First-principles data

Formula; Symmetry; System; Theory; Remark; Result
NaZn(SO4)F; C2/c; (110) face, O termination above NaSO; r²SCAN; -; "energy of occupied surface states above the valence band maximum 0.61 eV; mean of the two principal surface stresses (tension positive) 0.8 N/m"
NdMoO4Br; P-1; Mo-on-Nd antisite, most favourable growth environment for this defect, position 2i, (x, y, z) = (0.1, 0.36, 0.23); r2SCAN with HSE06 band edges; further charges may be stable; defect formation energy with EF halfway between the VBM and CBM 2.51 eV
TmCd2; P6/mmm; (0001) face, 2 Cd termination above Tm; r²SCAN; -; WF 4.2 eV
CuInGeSe4; I-4; Sn atom occupying an In lattice site; DD-RSH-CAM; -; "(+1/0) thermodynamic transition level above the valence band edge 1.70 eV; (+1/0) thermodynamic transition level below the conduction band edge 0.49 eV; (0/-1) thermodynamic transition level above the valence band edge 1.81 eV; (0/-1) thermodynamic transition level below the conduction band edge 0.38 eV"
AuAlSe2; Ibam; As on Se's site, in the growth that favours it most; r2SCAN+rVV10 with HSE06 band edges; -; defect formation energy with EF halfway between the VBM and CBM 0.88 eV
tellurite (tellurium dioxide); -; Sn atom occupying a Te lattice site; r2SCAN+rVV10 with HSE06 band edges; further charges may be stable; "(0/-2) thermodynamic transition level above the valence band edge 2.31 eV; (0/-2) thermodynamic transition level below the conduction band edge 0.99 eV"
MgZn2S3; Imm2; (100) face, MgZn2S3 termination above MgZn2S3; r²SCAN; -; "shift of the outer Mg atoms toward the vacuum, relative to the slab midplane -0.29 Å; shift of the outer S atoms toward the vacuum, relative to the slab midplane 0.11 Å; shift of the outer Zn atoms toward the vacuum, relative to the slab midplane -0.46 Å"
La2CrO6; C2/c; (310) face, O termination above 4 O; r²SCAN; -; "energy of occupied surface states above the valence band maximum 0.31 eV; mean of the two principal surface stresses (tension positive) 1.8 N/m"